DFT results

crystal & case & functional & remark & reaction energy to the separated products [eV] \\
\hline
hydroxylated m-ZrO$_{2}$($\bar{1}$11) with 4.5 bridging OH/nm² & reaction C5H7O2* + H* → Hacac at a full inhibitor layer of acetylacetone (enol) (bound by Hacac + OH* → C5H7O2* + H2O; 3.0 per nm²), 1.33 nm² periodic slab model & ωB97M-V//r²SCAN+rVV10 & r2SCAN+rVV10 missed its lab check on layers' densities and losses & 2.67 \\